Computed values

PBEsol+D3(BJ) predicts that a sheet of AlPSiS in P3m1 (1 layer) has a me* of 0.76 m0. PBEsol predicts that ScBi3Se6 in P21/m, no. 11 has a me* of 0.26 m0. HSE06 gives BeCN2 in I-4m2, no. 119 a me* of 0.69 m0. PBEsol gives ordered BaAg2SnSe0.5S2.5Te in P1, no. 1 a me* of 0.27 m0. HSE06 gives Mg2PbSe2Te in Cmc21, no. 36 (remark: doubtful: the result may have an error that comes from the set-up or the analysis) a me* of 0.44 m0. rVV10 predicts that a sheet of CoSeBr in C2/m (2 layers) has a me* of 0.43 m0. r2SCAN predicts that ordered Mg0.25Hg0.25Zn0.25Cd0.25S in Cm, no. 8 has a me* of 0.16 m0. LDA gives TaS2H in R3m, no. 160 a me* of 0.59 m0. r2SCAN predicts that CsPSSe2 in Immm, no. 71 (remark: doubtful) has a me* of 0.91 m0. r2SCAN gives AlGaSiO5 in Cmc21 a me* of 0.42 m0. LDA gives Cs3Rb2AuBiSb in R3m, no. 160 a me* of 0.16 m0. r2SCAN predicts that InNbO4 in C2 has a me* of 2.92 m0. r2SCAN predicts that Rb2ZrSb2 in Ibam, no. 72 (remark: doubtful) has a me* of 1.36 m0. WC predicts that Na2CdBr2Cl2 in Cmmm, no. 65 has a me* of 0.37 m0. mBJ gives lead(II) chromate in I41/a, no. 88 a me* of 1.56 m0. PBEsol predicts that Ba8SbAs3H4 in I4mm, no. 107 has a me* of 0.21 m0.